clean (111) surface of copper, reaction Ru(tmm)(CO)3 → Ru(tmm)(CO)2* + CO* (Ru(tmm)(CO)3 = tricarbonyl(trimethylenemethane)ruthenium) at a full inhibitor layer of HCOOH (bound by HCOOH → CHO2* + ½ H2; 6.7 per nm²), 1.48 nm² periodic slab model by r2SCAN+rVV10 (remark: not checked against measurements; the inhibitors move aside, over an unknown barrier) → reaction energy from the separated reactants to the adsorbed products 0.64 eV
hydroxylated wurtzite ZnO(0001), with 5.6 bridging OH per nm², reaction O-H* + Ru(dmbd)(CO)3 → O-Ru(CO)3(dmbd·H)* (Ru(dmbd)(CO)3 = tricarbonyl(2,3-dimethylbutadiene)ruthenium), 1.08 nm² cell by HSE06-D3(BJ)//r2SCAN+rVV10 (remark: r2SCAN+rVV10 missed its lab check on barriers; a lower path may exist; a lower, reacted state exists; the polar slab has an unscreened field) → activation energy from the adsorbed state 1.75 eV